Simulation summary

Compound & Space group & Method & Remark & Result \\
\hline
K2CaPbBr6 & R3 & PET-OMAD-S (machine-learned potential) & without LO-TO splitting & highest-frequency Γ mode without LO–TO splitting 179 cm^-1 \\
tetragonal CsRbCa$_2$AsSb & P4mm & r2SCAN+SOC & - & average volume per atom 39.3 Å³/atom \\